Mg$_2$PbSbBr$_3$ (space group P4/mmm, tetragonal) (at p = 0.5 GPa) was studied in RPBE, where its theoretical electronic band gap equals 0.00 eV.